monoclinic LuLaSi₂O₇ in C2, [100], [010] shear strain component = +2.25% / PBEsol / CBM effective mass: 0.51 m_0
orthorhombic ordered SnS₁.₅Se₀.₅ in Pmc2₁, under uniaxial strain of +2.4% in the [010] direction / r2SCAN+D3(BJ) / CBM effective mass: 0.34 m_0
cubic ZnBa₂TeO₆ in Fm3̄m, +1% isotropic strain within the (001) plane / BLYP / CBM effective mass: 0.19 m_0
rhombohedral Sn₂S₃O₁₂ in R3̄, -3% isotropic strain within the (0001) plane / LDA (remark: doubtful) / CBM effective mass: 2.62 m_0